compound	symmetry	method	remark	bulk modulus B$_0$ [GPa]
ZrTaC	C2/m, #12	PET-MAD-S 1.6 (machine-learned potential)	doubtful: the cell is unstable against strain in DFT	166
K$_4$ZnSb$_2$	R-3m, #166	GGA-PBEsol	-	14
InGa$_4$As$_5$	I-4m2, #119	GGA-PBEsol	-	66
Ti3Ru2Cu	P4/mmm	GGA-PBEsol	-	196
Sr$_6$As$_2$PAt$_3$	C2/m, #12	r2SCAN meta-GGA	-	29
YPSe$_4$	P-1, #2	PET-MAD-S 1.6+D3(BJ) (machine-learned potential)	-	22
Sc4TeSe5	C2	SevenNet-l3i5+D3(BJ) (machine-learned potential)	-	68
MgCd$_2$S$_2$Se	Cm, #8	r2SCAN meta-GGA	-	58